[HSE06] MoSi in P213, cubic: D(E) averaged from about 0.2 eV below to about 0.2 eV above EF = 0.429 states/eV per atom
[HSEsol] AgScPt2Ga2 in P-3m1, trigonal: D(E) averaged from about 0.2 eV below to about 0.2 eV above EF = 0.283 states/eV per atom
[r²SCAN] La4Fe4AlGa in C2, monoclinic: D(E) averaged from about 0.2 eV below to about 0.2 eV above EF = 0.842 states/eV per atom, spin polarization around the Fermi energy = -31.13 %, largest local spin magnetic moment μ_spin = 2.568 Bohr magnetons
[LDA] Y2Ag2Ga3 in C2/m, monoclinic: D(E) averaged from about 0.2 eV below to about 0.2 eV above EF = 0.437 states/eV per atom
[MS-PBEl] PdAu3Ga6 in P3m1, trigonal, at 4 GPa: D(E) averaged from about 0.2 eV below to about 0.2 eV above EF = 0.291 states/eV per atom
[PBEsol] FePd4Mn4 in C2/m, monoclinic (remark: not the ground state): D(E) averaged from about 0.2 eV below to about 0.2 eV above EF = 0.861 states/eV per atom, spin polarization around the Fermi energy = -57.40 %, largest local spin magnetic moment μ_spin = 3.695 Bohr magnetons
[r²SCAN] NbFeGa5 in P4/mmm, on the lattice of ZrFeGa5: D(E) averaged from about 0.2 eV below to about 0.2 eV above EF = 0.473 states/eV per atom
[r²SCAN] Sr2TaO4 in I4/mmm, -1.5% uniaxial strain along [100]: D(E) averaged from about 0.2 eV below to about 0.2 eV above EF = 0.359 states/eV per atom, strain-induced change in total energy = 3.145 meV/atom, σ (uniaxial, tension positive) = -4.284 GPa
[PBEsol] NbMoCu3Al3 in Pmm2, orthorhombic, +1.2% [001] uniaxial strain: D(E) averaged from about 0.2 eV below to about 0.2 eV above EF = 0.572 states/eV per atom
[PBEsol] V2FeGa in Ama2, orthorhombic: D(E) averaged from about 0.2 eV below to about 0.2 eV above EF = 0.637 states/eV per atom
[PBEsol+SOC] UPt in Cmcm, orthorhombic, +3.6% (001) biaxial strain (remark: doubtful): D(E) averaged from about 0.2 eV below to about 0.2 eV above EF = 2.431 states/eV per atom, maximum magnitude of the site-projected orbital moment = 0.534 Bohr magnetons
[LDA] V2MoO6 in P-31m, trigonal: D(E) averaged from about 0.2 eV below to about 0.2 eV above EF = 0.663 states/eV per atom, spin polarization around the Fermi energy = 5.58 %, largest local spin magnetic moment μ_spin = 1.150 Bohr magnetons
[PBEsol] Ru4IrRhSi2 in P-4m2, tetragonal: D(E) averaged from about 0.2 eV below to about 0.2 eV above EF = 1.079 states/eV per atom
[r²SCAN+rVV10] ZrSeTe in P21/m, monoclinic, at 4 GPa: D(E) averaged from about 0.2 eV below to about 0.2 eV above EF = 0.180 states/eV per atom
[PBEsol] MgNi5 in P-62m, hexagonal: D(E) averaged from about 0.2 eV below to about 0.2 eV above EF = 1.400 states/eV per atom, spin polarization around the Fermi energy = -64.90 %, largest local spin magnetic moment μ_spin = 0.430 Bohr magnetons, magnetocrystalline anisotropy energy (positive for an easy axis) = 0.027 meV/atom, K_MCA (> 0 for an easy axis) = 0.385 MJ/m³, local orbital moment on the most magnetic species = 0.034 Bohr magnetons
[r²SCAN] Os3Ge in Pm-3m: D(E) averaged from about 0.2 eV below to about 0.2 eV above EF = 1.011 states/eV per atom, mean Fermi speed = 3.691 10⁵ m/s, spin polarization around the Fermi energy = -4.33 %, largest local spin magnetic moment μ_spin = 0.671 Bohr magnetons
[HSE06] Hf2TaGe6 in C222, orthorhombic: D(E) averaged from about 0.2 eV below to about 0.2 eV above EF = 0.238 states/eV per atom
[LDA] WC in P4/nmm, tetragonal, under biaxial strain of +2.25% in the (100) plane, other dimensions fixed: D(E) averaged from about 0.2 eV below to about 0.2 eV above EF = 0.506 states/eV per atom, mean Fermi speed = 6.895 10⁵ m/s
[LAK] Zr4PtCu in I422: D(E) averaged from about 0.2 eV below to about 0.2 eV above EF = 0.951 states/eV per atom
[PBEsol] Ba2Zn7Cd in P-4m2, tetragonal, +2% [110] uniaxial strain: D(E) averaged from about 0.2 eV below to about 0.2 eV above EF = 0.714 states/eV per atom, strain-induced change in total energy = 0.475 meV/atom, σ (uniaxial, tension positive) = 0.252 GPa
[rev-vdW-DF2] Te2Se in P-3m1, trigonal (remark: doubtful): D(E) averaged from about 0.2 eV below to about 0.2 eV above EF = 0.363 states/eV per atom
[OFR2] Rb2PdPtO4 in Amm2, orthorhombic, +2.4% (100) biaxial strain: D(E) averaged from about 0.2 eV below to about 0.2 eV above EF = 0.796 states/eV per atom
[r²SCAN] Eu3Sn2Se2Te3 in C2/m, on the lattice of Cd3Sn2Se2Te3: D(E) averaged from about 0.2 eV below to about 0.2 eV above EF = 0.885 states/eV per atom, spin polarization around the Fermi energy = 99.48 %, largest local spin magnetic moment μ_spin = 6.525 Bohr magnetons
[HSEsol] NbMoAl6 in P4/mmm, tetragonal, -4.5% [001] uniaxial strain: D(E) averaged from about 0.2 eV below to about 0.2 eV above EF = 0.302 states/eV per atom, strain-induced change in total energy = 28.80 meV/atom, σ (uniaxial, tension positive) = -13.19 GPa
[vdW-DF2] Ti3Au in Pm-3n, cubic, at the lattice parameters of Zr3Au: D(E) averaged from about 0.2 eV below to about 0.2 eV above EF = 1.791 states/eV per atom
[vdW-DF2] Ba2Sr2LiZn in Amm2, on the lattice of Ba2Ca2LiZn: D(E) averaged from about 0.2 eV below to about 0.2 eV above EF = 1.068 states/eV per atom
[PBEsol] Au2CuSn in Fm-3m, at 4 GPa: D(E) averaged from about 0.2 eV below to about 0.2 eV above EF = 0.261 states/eV per atom, mean Fermi speed = 9.577 10⁵ m/s
[r²SCAN] In2BSbAs2 in Imm2, orthorhombic, uniaxial ε_[100] = +1%, ε⊥ = 0: D(E) averaged from about 0.2 eV below to about 0.2 eV above EF = 0.106 states/eV per atom, strain-induced change in total energy = 0.652 meV/atom, σ (uniaxial, tension positive) = 0.963 GPa
[MS-B86bl] Nb2Ta4Mo3 in P-3m1, trigonal, at the lattice parameters of Nb2W4Mo3: D(E) averaged from about 0.2 eV below to about 0.2 eV above EF = 0.838 states/eV per atom
[r²SCAN] HfTiAg in I4mm: D(E) averaged from about 0.2 eV below to about 0.2 eV above EF = 0.424 states/eV per atom, mean Fermi speed = 4.368 10⁵ m/s, Hill-averaged shear modulus GH = 54.71 GPa, Young's modulus (Voigt–Reuss–Hill average) = 142.8 GPa, elastic modulus C11 = 199.6 GPa, elastic modulus C12 = 63.27 GPa
[AM05] Cu2FeAl in Fm-3m, cubic (remark: not the ground state): D(E) averaged from about 0.2 eV below to about 0.2 eV above EF = 1.146 states/eV per atom, mean Fermi speed = 2.430 10⁵ m/s, spin polarization around the Fermi energy = -72.88 %, largest local spin magnetic moment μ_spin = 2.500 Bohr magnetons
[rev-vdW-DF2] Co2Ga3 in P-3m1, trigonal: D(E) averaged from about 0.2 eV below to about 0.2 eV above EF = 0.830 states/eV per atom